Computed values

InGaZnO4 in a low-density amorphous state at 5.53 g/cm³, O atom (neighbours Zn at 1.89 Å (which has 4 O), Zn at 1.91 Å (4 O), In at 2.13 Å (6 O)), defect-free, melt-quenched sample 8, broadened by 1 eV, energy scale aligned to the experimental peak of ZnO | r2SCAN with a full core hole (remark: not checked against measurements; a learned potential made the glass) | peak absorption cross section at the oxygen K edge (1st peak out of 3) 0.91 Mb | oxygen K-edge photoabsorption cross section at peak 2 of 3 0.84 Mb | peak absorption cross section σ_peak at the oxygen K edge (3rd peak out of 3) 0.73 Mb